DFT results

MACE-MPA-0 (machine-learned potential) gives silicon replacing aluminum (Si$_{Al}$) in LuAP (space group No. 74) (sublattice concentration 1/8) a substitution energy of 1.98 eV.
r2SCAN predicts that Cu4In4Te3SeS4 (space group P1) has an energy of formation of -0.48 eV/atom.
PBEsol+DMFT gives neutral molybdenum on the copper site (Mo$_{Cu}$) in Mo$_5$CuAl$_2$ (space group No. 115) (supercell of 32 atoms) a largest lasting moment of a d shell in the paramagnet of 0.146 μB and a largest instantaneous moment of a d shell of 1.807 μB.
LDA gives the (100) facet of Al$_5$NP$_3$As (space group No. 44) (3.8 Å slab) an ionization energy of 5.37 eV.